Crystal	Symmetry	Case	Method	Remark	Result
In6P3AsSb2	Pm	neutral In vacancy (site 4 of 6), 24-atom cell, from the pure elements	hybrid DFT (HSE06)	doubtful: it includes the strain energy of another functional's geometry	formation energy 3.90 eV
monoclinic CoFe₃NiPt₅	Pm, no. 6	-	EAM (force field)	-	bulk modulus 217 GPa